Simulation summary

compound & symmetry & theory & isochoric specific heat capacity (298 K) [kJ/(kg K)] \\
\hline
Cs3ZnBr5 & I4/mcm & r²SCAN+rVV10 & 0.255 \\
AuAlS2 & R-3m & r²SCAN & 0.302 \\
BaSrFe4O8 & P-31m & r²SCAN+U & 0.479 \\
stannite-type Cu2HgGeS4 & - & r²SCAN & 0.345 \\
Ba3YRhO6 & R-3c & r²SCAN & 0.332 \\
PdSiS3 & C2/m & r²SCAN+rVV10 & 0.455 \\
Mg14CoVO16 & P4/mmm & r²SCAN+U & 0.841 \\
ThNF (thorium nitride fluoride) & R-3m & r²SCAN & 0.236 \\
MgMn2F6 & P42/mnm & r²SCAN+U & 0.773 \\
murdochite-type Mg6MnO8 & - & r²SCAN+U & 0.820 \\
LiSCN & Pnma & r²SCAN+rVV10 & 1.14 \\
Mg6Ge2Si & Immm & r²SCAN & 0.643 \\
Ba3ZnTiWO9 & P63mc & r²SCAN & 0.354 \\
Mg(IO3)2 (magnesium iodate) & P21 & r²SCAN & 0.456 \\
LiInMo3O8 & P3m1 & r²SCAN+U & 0.431 \\
tetragonal zircon BiVO4 & I41/amd & r²SCAN & 0.357 \\
Cu2ZnSiSe2S2 & C2 & r²SCAN & 0.407 \\
spodiosite-type Ca2(PO4)Cl & - & r²SCAN & 0.695 \\
TeO3 (tellurium trioxide) & C2/m & r²SCAN+rVV10 & 0.394 \\
Na2S2O3 (sodium thiosulfate) & P21/c & r²SCAN & 0.832 \\
Ba3MgTaNbO9 & P3m1 & r²SCAN & 0.354 \\
CrP3O9 & P21/c & r²SCAN+U & 0.680 \\
VAs2O7 & P21 & r²SCAN+U & 0.561 \\
ScVCo2Sb2 & Pmn21 & r²SCAN & 0.300 \\